Simulation summary

## Ti3SiN (space group Cmcm)
the RPA on formation and cohesion (on r²SCAN's orbitals) results
cohesive energy by the RPA: 5.78 eV per atom

## FeMg2NdO6 (space group Pc)
r²SCAN+U results
shear modulus: 82 GPa
Young's modulus: 207 GPa